crystal & system & theory & remark & Mo-Cl bond distance [Å] & smallest r(Mo–Co) to a substrate atom [Å] & longest adsorbate–surface Mo–Co bond [Å] & height h above the top non-H atom of the adsorbate-free slab [Å] \\
\hline
pristine cobalt (0001) substrate & Mo atom (in Cl2Mo; bonded to 2 Cl, and to 4 Co of the surface) of the adsorbed product of the step MoCl3* → MoCl2* + Cl* (earlier: MoCl5 dissociates at its bond to Cl, then the fragment gives Cl to the face), coverage 1.19 per nm² & r2SCAN+rVV10 & the product may have lower forms & 2.30 & 2.21 & 2.78 & 1.8 \\